Within DFT (r2SCAN), the Σ13 (431)[-111] symmetric tilt grain boundary in rock-salt TiN (remark: not checked against measurements) is found to have a work of separation of 2.51 J/m2.
Ge-doped InGaZnO4 (R3m, 25% of Zn sites substituted, 3.1×10²¹ cm⁻³) (crystal with Ga and Zn in separate layers, periodic array of neutral dopants, at the undoped r2SCAN lattice, no spin-orbit coupling) was studied in DFT (r2SCAN) (remark: not checked against measurements), where its EF relative to the CB edge (undoped host, rigid bands, equal number of added electrons) equals 2.683 eV and its Fermi-level density of states N(EF) for the same number of electrons in rigid host bands equals 5.6e+21 per eV per cm³.
Within r2SCAN+rVV10, Zn-Ti co-doped wurtzite AlN with 16.7% Zn and 16.7% Ti on the cation sites (stress-free, one quasi-random Al32Zn8Ti8N48 cell) is found to have an open-circuit longitudinal sound velocity along the c axis of 9.11 km s⁻¹.
Within r2SCAN+rVV10, one CO molecule in a-Si:H (10% H, H12Si108 cell) (remark: not checked against measurements; a learned potential made the glass; for the intact gas, which may also react with the glass) is found to have a solution energy at the most stable site (relative to the free gas, negative if bound, median of 5 cells) of -0.03 eV and an incorporation energy with zero-point correction at the most stable site (from the free gas, negative if exothermic, median over 5 cells) of 0.00 eV.